First-principles data

With r2SCAN+U, we obtain for Fe2O5V (space group P4122) an average volume per atom of 12.4 Å³ per atom.
Calculations on AlCsO6Ti2 (space group P-1) with r2SCAN+rVV10 yield a calculated E_gap of 3.56 eV.